Computed values

crystal	system	method	length of the new Ge-Si bond in the product [Å]	length of the new Ge-H bond in the product [Å]
H-covered Si(001)-2×1 with unrebonded SB steps	reaction Ge2H6(g) + H* → GeH3* + GeH4(g) (exchange with a surface group; the molecule's Ge atom gives one of its own H atoms to the leaving group, and takes the surface's) at a surface Si atom at a step's edge, A = 4.73 nm² per surface cell	r²SCAN+rVV10	2.39	1.53